formula	system	method	remark	energy relative to the wurtzite phase [meV per formula unit]
AlN in the sodium chloride structure with Zn occupying 8.33% of the cation positions and O occupying 8.33% of the anion positions	fully relaxed, single Al44Zn4N44O4 SQS	r2SCAN meta-GGA	the same calculation in r2SCAN+rVV10 missed its lab check	368.2
magnesium and tantalum co-doped zinc blende AlN, 25 at.% Mg and 12.5 at.% Ta on the cation sublattice	fully relaxed, single Al30Mg12Ta6N48 SQS	DFT (PBEsol)	not checked against measurements	84.7
layered-hexagonal AlN (constrained flat) with O at a 6.25% anion-site fraction and cation vacancies at a 2.08% cation-site fraction for charge balance	Al47N45O3 periodic cell, no epitaxial constraint, relaxed lattice	HSE06 on r2SCAN+rVV10 geometries	not checked against measurements	197.6
layered hexagonal (held flat) ZnO with uncompensated vacancies on 6.25% of the O sites	Zn48O45 periodic cell, no epitaxial constraint, relaxed lattice	r2SCAN+rVV10	not checked against measurements	123.0
zinc and titanium co-doped zinc blende AlN, 16.7 at.% Zn and 16.7 at.% Ti on the cation sublattice	fully relaxed, single Al32Zn8Ti8N48 SQS	r2SCAN+rVV10	not checked against measurements	21.4
sphalerite-type Al0.67Sc0.33N with Lu occupying 12.5% of the cation sublattice	fully relaxed, single Al26Sc16Lu6N48 SQS	DFT (PBEsol)	not checked against measurements	140.0
rock salt ZnO with Sc on 4.17% of the cation sites and compensating vacancies on 2.08% of the cation sites	stress-free, one quasi-random Zn45Sc2O48 cell	DFT-LDA	the same calculation in r2SCAN+rVV10 missed its lab check	157.2
GaN in the NaCl (B1) structure containing 25% zinc and 25% hafnium on the metal sites	fully relaxed, single Ga24Zn12Hf12N48 SQS	r2SCAN+rVV10	this method missed its lab check	354.2
layered hexagonal (held flat) AlN with Li on 16.7% of the cation sites and V on 16.7% of the cation sites	stress-free, one quasi-random Al32Li8V8N48 cell	DFT (PBEsol)	not checked against measurements; a structure wasn't relaxed in its final electronic state; a structure has almost no gap, so the k-mesh may be too coarse; an electronic state is unsure; sensitive to the k-mesh or electronic state	2.2
zinc blende Ga0.75Sc0.25N with Al on 33.3% of the cation sites	stress-free, one quasi-random Ga20Al16Sc12N48 cell	HSE06 on r2SCAN+rVV10 geometries	not checked against measurements	69.2
rock salt Zn0.67Mg0.33O with Y on 8.33% of the cation sites and compensating vacancies on 4.17% of the cation sites	stress-free, one quasi-random Zn26Mg16Y4O48 cell	DFT-LDA	the same calculation in r2SCAN+rVV10 missed its lab check	-19.6
AlN in the NaCl (B1) structure containing 4.17% zinc and 4.17% silicon on the metal sites	fully relaxed, single Al44Zn2Si2N48 SQS	DFT-LDA	the same calculation in r2SCAN+rVV10 missed its lab check	254.8
layered hexagonal phase of Al0.75Sc0.25N with an indium cation fraction of 16.7%, constrained to stay flat	fully relaxed, single Al28Sc12In8N48 SQS	DFT (PBEsol)	not checked against measurements	141.8
sphalerite-type AlN with In occupying 8.33% of the cation sublattice	fully relaxed, single Al44In4N48 SQS	HSE06 on r2SCAN+rVV10 geometries	not checked against measurements	44.4
zinc blende GaN with Zn on 12.5% of the cation sites and Zr on 12.5% of the cation sites	stress-free, one quasi-random Ga36Zn6Zr6N48 cell	HSE06 on r2SCAN+rVV10 geometries	not checked against measurements	11.8
rocksalt-structured ZnO with substitutional Cd at a cation fraction of 4.17%	fully relaxed, single Zn46Cd2O48 SQS	DFT (PBEsol)	the same calculation in r2SCAN+rVV10 missed its lab check	220.8